{"compound": "SiCl3CH2CHCH2* → SiCl2CH2CHCH2* + Cl* step on the Si-terminated IrSi(011) slab (axes b < a < c)", "method": "rev-vdW-DF2", "silicon-chlorine distance in the activated complex (bond being broken) [angstrom]": 2.21, "absolute value of the transition-state imaginary frequency, frozen slab [cm-1]": 85, "net Bader charge on the adsorbate in the activated complex [e]": -0.93, "ZPE(TS) − ZPE(reactant state) [eV]": -0.02}
{"compound": "fluorinated ZnO(10-10) in the wurtzite structure, 11.9×10¹⁴ F/cm²", "system": "ligand transfer F* + CCl4 → Cl* + CFCl3, which hands Cl to a top Zn atom (originally bonded to 4 F and 1 O), 1.34 nm² cell", "method": "r2SCAN+rVV10", "remark": "not checked against measurements; the product has a lower form; the surface is metastable, as it has a lower form", "energy change of reaction, separated reactants to products after desorption [eV]": -0.05, "ΔE_des of the gaseous product [eV]": 0.65}